Task: estimate the WC result for the (1 0 0) surface plane of tetragonal nickel gallium phosphide (Ni₇GaP₂) (space group I4/mmm) (film 3.6 angstroms in thickness) (remark: doubtful).
Answer: vacuum work function 4.49 eV

Task: estimate the WC result for a thin (110)-oriented layer of titanium ruthenium germanide (TiRu₂Ge) (~8 Å thick, outermost Ge replaced by Si).
Answer: vacuum work function 4.33 eV

Q: What does r2SCAN give for a thin (100)-oriented layer of Fe-Ni compound FeNi₄ (~7 Å thick ({211} of the parent cubic lattice))?
A: The vacuum work function is 4.68 eV.

Q: What does r²SCAN+rVV10 give for the (112̄0) surface plane of trigonal Ti-Rh-Zn compound TiRhZn (space group P3̄m1) (film 8.7 angstroms in thickness)?
A: The vacuum work function is 4.33 eV.

Task: estimate the r²SCAN+SOC result for the (112̄0) surface plane of rhombohedral yttrium carbide (Y₃C) (space group R3̄m) (film 3.5 angstroms in thickness).
Answer: vacuum work function 2.51 eV

Task: estimate the MS-B86bl result for the (0001) surface plane of trigonal europium cadmium antimonide (EuCd₂Sb₂) (space group P3̄m1) (film 14.9 angstroms in thickness).
Answer: vacuum work function 3.55 eV

Task: estimate the optB88-vdW result for the (1 1 1) surface plane of cubic Ru-Rh compound RuRh₃ (space group Pm3̄m) (film 8.7 angstroms in thickness).
Answer: vacuum work function 5.29 eV

Q: What does HSE06 give for the (0 1 0) surface plane of monoclinic Hf-Au compound HfAu₅ (space group C2/m) (film 7.9 angstroms in thickness)?
A: The vacuum work function is 4.58 eV.

Q: What does r2SCAN give for the (001) surface of CaScSb (space group I4/mmm) (16.0 Å film)?
A: The vacuum work function is 1.87 eV.

Q: What does HSE06 give for the (001) surface of V2NiSi2 (space group C2/m) (22.8 Å film)?
A: The vacuum work function is 4.19 eV.

Task: estimate the HSE06 result for the (0 0 1) surface plane of tetragonal Nb-W compound Nb₂W (space group I4/mmm) (film 9.7 angstroms in thickness).
Answer: vacuum work function 3.90 eV

Q: What does HSE06 give for the (110) surface of CaSc4Ni5 (space group P4/mmm) (9.0 Å film)?
A: The vacuum work function is 3.29 eV.

Q: What does PBEsol give for the (100) surface of CoNi2Au3Sn6 (space group C2/m) (6.3 Å film)?
A: The vacuum work function is 4.58 eV.

Task: estimate the HISS result for the (101̄0) surface plane of hexagonal La-Rh-Ni-Sn compound La₃RhNi₂Sn₃ (space group P6̄2m) (film 19.2 angstroms in thickness).
Answer: vacuum work function 2.60 eV

Task: estimate the SOGGA result for the (110) surface of Co3Zn (space group P4/mmm) (8.9 Å film).
Answer: vacuum work function 4.69 eV

Q: What does HSEsol give for the (1 0 0) surface plane of tetragonal V-Ni-Ga compound VNi₂Ga (space group I4/mmm) (film 3.9 angstroms in thickness)?
A: The vacuum work function is 4.84 eV.

Task: estimate the r2SCAN result for a 2D sheet of trigonal NiTeS (space group P3m1) (N = 2 layers) (remark: doubtful).
Answer: vacuum work function 4.44 eV

Q: What does PBEsol give for the (1 0 0) surface plane of tetragonal Ba-Au-In-Bi compound BaAu₂InBi (space group I4̄m2) (film 7.0 angstroms in thickness)?
A: The vacuum work function is 3.74 eV.

Q: What does r2SCAN give for a thin (100)-oriented layer of Ba-Au-Ni-Sn compound BaAuNiSn₂ (film thickness ~9 Å, plane indexed on the ordered lattice, Si replacing the outermost Sn atoms)?
A: The vacuum work function is 3.65 eV.

Q: What does HSE06 give for the (010) surface of ZrTi5C6 (space group C2/m) (9.3 Å film)?
A: The vacuum work function is 3.90 eV.

Q: What does r2SCAN give for the (101̄0) surface plane of rhombohedral Sr-Ni-Cu-Ga compound SrNiCu₂Ga₄ (space group R3̄m) (film 3.6 angstroms in thickness)?
A: The vacuum work function is 4.03 eV.

Q: What does HSE06 give for a thin (110)-oriented layer of Pt-Zn-In compound PtZnIn (with a thickness of about 11 Å)?
A: The vacuum work function is 4.28 eV.

Task: estimate the r2SCAN result for the (101̄0) surface plane of hexagonal Sc-Pt-Sn compound Sc₃Pt₂Sn₃ (space group P6̄2m) (film 12.8 angstroms in thickness).
Answer: vacuum work function 3.87 eV

Task: estimate the r2SCAN result for the (001) surface of NbRhNi2 (space group Pmmn) (4.6 Å film).
Answer: vacuum work function 4.42 eV

Q: What does r²SCAN+D3(BJ) give for the (101̄1) surface plane of rhombohedral Ag-In compound Ag₄In (space group R3̄m) (film 7.7 angstroms in thickness)?
A: The vacuum work function is 4.02 eV.

Q: What does vdW-DF give for a thin (100)-oriented layer of Mg-Ag-Cu compound MgAg₂Cu (~10 Å thick ({110} of the parent tetragonal lattice), outermost Ag replaced by Cd)?
A: The vacuum work function is 3.56 eV.

Q: What does HSE06 give for a thin (100)-oriented layer of cobalt germanide (Co₂Ge) (~7 Å thick, outermost Co replaced by Pt) (remark: doubtful: the run may have ended in a false, metastable or unconverged electronic or spin state)?
A: The vacuum work function is 4.72 eV.

Q: What does r2SCAN give for the (1 0 0) surface plane of tetragonal yttrium tantalum germanide (YTaGe) (space group P4/nmm) (film 6.0 angstroms in thickness)?
A: The vacuum work function is 3.78 eV.

Q: What does SOGGA give for the (1 0 0) surface plane of tetragonal Mn-Fe-Ni compound Mn₂FeNi (space group I4̄m2) (film 5.2 angstroms in thickness) (remark: doubtful)?
A: The vacuum work function is 4.54 eV.

Task: estimate the r2SCAN result for a thin (110)-oriented layer of Sr-Zn-In compound Sr₄ZnIn (~8 Å thick, outermost In replaced by Al).
Answer: vacuum work function 2.81 eV

Task: estimate the N12 result for the (1 0 0) surface plane of tetragonal Ba-Au-Zn-Ga compound BaAuZnGa₂ (space group I4̄m2) (film 4.6 angstroms in thickness).
Answer: vacuum work function 2.93 eV

Q: What does optB88-vdW give for the (0 0 1) surface plane of orthorhombic La-Pt-Ga compound LaPtGa₂ (space group Cmcm) (film 8.6 angstroms in thickness)?
A: The vacuum work function is 3.98 eV.